HSE06 hybrid DFT run on interstitial H atom near the interface of a Si3N4 layer on Si(001), depth 7.2 Å in Si (interface 1), bonded to 2 Si in charge state +1 and to 1 Si in charge state -1 (remark: one site in one model) finished: net spin moment, q = 0 = 1 μ_B, shortest bond distance from the H atom, to a neighbouring Si, charge state 0 = 1.613 angstrom, q_IAO(H), charge state 0 = -0.11 e, largest Hirshfeld atomic magnetic moment, on Si, in charge state 0 = 0.23 μ_B
ωB97M-V/SMD//B3LYP-D4 run on Ti-N bond breaking by aqueous HCl etchant on surface-oxidized Ti nitride (surface cluster model Ti(OH)3-NH2), extra explicit H2O: 3, etchant: 1 mol/L, preassociated, pathway: metal binds incoming ligand first (remark: this method missed its lab check; includes the metal's uptake of water; the metal may hold too few waters) finished: ΔG of the reactant complex vs. separated reactants (25 °C) = -57.6 kJ/mol, relative Gibbs energy of TS1 (Ti-Cl formation, 25 °C, separated reactants taken as zero) = 58.8 kJ/mol, relative Gibbs energy of intermediate 1 (bond intact, new group other than H2O on the metal center, 25 °C, separated reactants = 0) = 40.4 kJ/mol, ΔG(separated reactants → TS2) at 25 °C with 2 H transfers in TS2 = 53.1 kJ/mol, ΔG(separated reactants → Int2) at 25 °C, with the bond still intact and a new ligand other than water on the metal = -49.8 kJ/mol, relative Gibbs energy of TS3 (Ti-N scission, 25 °C, separated reactants = 0) = -13.4 kJ/mol
PBEsol on r²SCAN+rVV10 geometries run on periodic (111) heterostructure of alternating SrTiO3 and LaAlO3 perovskite layers, 3/1 periodicity in cation planes, stress-free cell, space group P1, pseudocubic frame with a ≤ b ≤ c (remark: not checked against measurements) finished: a-axis Born effective charge averaged over the Sr atoms = 2.55 e, site-averaged b-axis Born effective charge of strontium = 2.56 e, ⟨Z*cc⟩ of Sr = 2.59 e, a-axis Born effective charge averaged over the La atoms = 4.33 e, site-averaged b-axis Born effective charge of lanthanum = 4.37 e, ⟨Z*cc⟩ of La = 4.41 e
r2SCAN meta-GGA run on In-Ga-Zn oxide (amorphous, 2:2:1 metal atomic ratio), Ga atom (bonded to 5 O; 3.49 Å from the defect) at interstitial H (charge -1; as a hydroxyl; nearest metals In at 2.5 Å, Zn at 2.5 Å, In at 2.9 Å, Zn at 3.0 Å and In at 3.2 Å) (remark: such values missed their lab check; a learned potential made the glass; metals trap two of the electrons, and in HSE06 such forms are almost never as stable as charge +1; includes a lasting rearrangement of the glass) finished: ⁷¹Ga C_Q = 11.2 MHz, asymmetry ηQ of the quadrupole coupling tensor = 0.54
r²SCAN-D4//ωB97X-D3(BJ) run on electron-induced ion-pair dissociation of gaseous SiH2(NSi2H6) into the SiH2⁻ anion and a rearranged NSi2H6⁺ cation (remark: not checked against measurements) finished: thermochemical threshold Eth(0 K) = 8.47 eV
a mean-field microkinetic model on r²SCAN+rVV10//rev-vdW-DF2 (worse than guessing on published processes) run on AB-type thermal ALD of Rh on Rh(211) (A = [RhCl(CO)2]2, B = NH3), doses: 10 Pa for 2 s then 100 Pa for 10 s, with 5 s purges (remark: this model missed its lab check; every site acts as a step edge in the model; the model has no sink for the precursor's carbon, so any that stays limits growth; the slab's lower magnetic state isn't used; unlimited, CVD-like growth from an endless supply of gas) finished: net number of Rh atoms deposited per unit area per cycle at 300 °C = 14 atoms/nm², net number of Rh atoms deposited per unit area per cycle at 400 °C = 750 atoms/nm²
ωB97M-V//PBE0-D3(BJ) run on gas-phase reaction SiPh(OMe)3 + H2O → SiPh(OH)(OMe)2 + MeOH (remark: not checked against measurements; the barrier from the reactants' complex may be much higher) finished: one-step activation enthalpy at 298 K relative to the separated reactants = 91.2 kJ/mol, single-step activation free energy from separated reactants at 298 K and 1 bar = 144 kJ/mol, single-step activation free energy from separated reactants at 500 K and 1 bar = 179 kJ/mol, single-step activation free energy from separated reactants at 700 K and 1 bar = 214 kJ/mol
r²SCAN-D4//ωB97X-D3(BJ) run on gas-phase dissociative electron attachment e⁻ + Mo(cod)(CO)2 → Mo(cod)(CO)⁻ + CO, cod: 1,5-cyclooctadiene (remark: not checked against measurements) finished: thermochemical threshold Eth(0 K) = 1.13 eV